First-principles data

* an extra O atom in amorphous Ti42Si8N50, in one cell, at the most stable site, with nearby atoms Si 1.64, Ti 2.10, Ti 2.21 Å away: r2SCAN meta-GGA (remark: a most stable site has a host atom moved to another place, and a lower one may have been missed; a learned potential made the glass) QTAIM charge on O -1.53 e, approx. partial volume V_O 4.9 Å3, max. displacement u$_{max}$ of the host atoms (reached by N) 3.00 Å
* alpha-quartz SiO2 in P3221, C on O's site next to Ge on Si's site, in its lowest form at each charge: HSE06 hybrid DFT (remark: not checked against measurements) Ω$_{rel}$ for q = -2 with E$_F$ at the valence-band maximum 8.3 Å3, trace of the relaxation volume tensor for q = -2, E$_F$ at the CBM -25.3 Å3, ∂E^f/∂ε$_{biax}$, (001) plane, tensile ε > 0, q = -2, E$_F$ = VBM -38 meV/%, strain sensitivity of the defect formation energy under [100] uniaxial tensile stress, signed minimum over orientations (q = -2, Fermi level at VBM) -39 meV/%, strain coefficient of the formation energy (tension positive) for uniaxial loading along [100] with free lateral relaxation, most positive over orientations, charge -2, Fermi level at E$_V$ 9 meV/%
* rutile GeO$_2$ in P4$_2$/mnm, vacancy–antimony defect pair (V$_{\mathrm{Ge}}$–Sb$_{\mathrm{Ge}}$), charge -2, spin 1/2, about C1 symmetry, nucleus: Ge with 6 O at 1.85 to 1.91 Å, 1.91 Å from the atom with the most spin: PBEsol on HSE06 geometries (remark: the isotropic part lacks core polarization) ⁷³Ge Fermi contact hyperfine interaction 10.9 MHz, ⁷³Ge axial hyperfine parameter b (defined by A∥ = a + 2b) -0.14 MHz
* acid hydrolysis of the Si–F bond in Si(OH)$_3$-F by aqueous H$_3$O⁺, 1 additional explicit water molecule(s), etchant 1 mol/L, associative pathway: ωB97M-V/SMD//B3LYP-D4 (remark: this method missed its lab check; with so few waters the barrier may be far off) ΔG‡ at 25 °C (maximum rise in G from the reactants or any prior minimum) 110.9 kJ/mol, common logarithm of the transition-state theory (TST) rate per bond per second in 1 molar etchant at 25 °C -6.6, Eyring log(k$_2$/M⁻¹ s⁻¹) per bond at 25 °C and infinite dilution -6.6
* bare rutile TiO2(110), ordered monolayer of the phosphonic acid C11H25O3P (R-PO(OH)2 → RPO3H* + H*, R = undecyl, H* on a surface anion): rev-vdW-DF2 (remark: this kind of calculation missed its lab check; sensitive to the slab's thickness; at one density or more, not every molecule is bonded to the surface; at one density or more, protons moved, so the layer isn't quite the equation's product) surface density that minimises the energy per adsorbed molecule (2.61, 3.49 and 5.23 compared) 2.61 molecules/nm²
* F-terminated m-HfO$_2$($\bar{1}$11) (18.3 F nm⁻²), ligand transfer F* + TiCl4 → Cl* + TiFCl3, which hands Cl to a top Hf atom (originally bonded to 5 F and 3 O; already with 1 Cl in place of as many F), 1.31 nm² surface cell: r2SCAN+rVV10 (remark: not checked against measurements; the starting surface has a lower form; the surface is metastable, as it has a lower form) energy of the most stable bound state found, relative to the separated reactants -1.15 eV
* MgO in Fm$\bar{3}$m, vacancy–scandium defect pair (V$_{\mathrm{Mg}}$–Sc$_{\mathrm{Mg}}$), charge 0, spin 1/2, about Cs symmetry, nucleus: Mg with 6 O at 2.01 to 2.22 Å, 2.22 Å from the atom with the most spin: r2SCAN on HSE06 geometries (remark: HSE06, which gave the structure, may spread the hole too far; the isotropic part lacks core polarization) isotropic HFCC of magnesium-25 4.27 MHz, ²⁵Mg axial hyperfine parameter b (A∥ = a + 2b) -0.63 MHz
* Y$_3$Al$_5$O$_{12}$ garnet, gold-on-aluminum substitution (Au$_{\mathrm{Al}}$), Wyckoff position 24d, coordinated by 4 O at an average distance of 1.77 Å: r2SCAN with HSE06 band edges E$_{ZPL}$ (electron capture, initial charge 0) 3.29 eV, d$_{FC}$ (electron capture, initial charge state 0) 1.67 eV, average phonon energy ⟨ħω⟩ for electron trapping at a defect of charge 0 59 meV, lower bound on the Huang–Rhys factor S for electron capture in charge state 0 28.5, classical energy barrier to non-radiative electron capture by the defect in charge state 0 0.39 eV, free-to-bound emission linewidth at 300 K (electron capture in charge state 0) 0.82 eV
* clean (0001) face of AlN in the (2×2) aluminum-adatom phase, reaction Si2H6(g) → SiH3* + SiH3* (dissociative adsorption; SiH3 goes to the Al adatom and SiH3 to the Al rest atom) at an adatom and the nearest rest atom (bare Al and bare Al), 1.00 nm² supercell: r2SCAN+rVV10 (remark: its k-points omit Γ, so the gap may be too wide) calculated electronic gap of the thin slab model with its surface states prior to the reaction step 1.51 eV
* H/NbN(100) with 2.6 H atoms nm⁻² adsorbed on the originally clean surface, 0.78 nm² surface cell: r2SCAN+rVV10 q_Nb from Bader analysis before modification, averaged over surface Nb that will bond to 1 added H 1.81 e, mean atoms-in-molecules (AIM) Bader charge after the modification for surface Nb having 1 added H in its coordination shell 1.92 e, initial mean bond distance to back-bonded N neighbors, intact bonds, for surface Nb that takes up 1 added H 2.190 Å, average length of the unbroken Nb–N back bonds after surface modification, for surface Nb atoms with 1 added H attached 2.235 Å
* gaseous Ge(dmae)2⁺, doublet, cation of: bis(2-dimethylaminoethoxo)germanium: ωB97X-D3(BJ) q$_{Hirshfeld}$(Ge) 0.45 e, Hirshfeld charge on each 2-dimethylaminoethoxo ligand 0.27 e, Hirshfeld ρ$_s$(Ge) 0.56, Hirshfeld spin population on each 2-dimethylaminoethoxo ligand 0.22
* cassiterite (SnO$_2$), selenium-on-oxygen substitution (Se$_{\mathrm{O}}$): HSE06 hybrid DFT (remark: an unsure finite-size correction; the host's gap may be too narrow) E$_c$ − ε(6+/4+) 2.04 eV